Calculated properties

| crystal | space group | functional | remark | hole mass (harmonic mean over directions) [m_e] |
|---|---|---|---|---|
| KLi$_2$AuO$_2$ | #107 | GGA-PBE | doubtful | 1.892 |
| Sr$_2$HfTiO$_6$ | #123 | LDA | doubtful | 1.223 |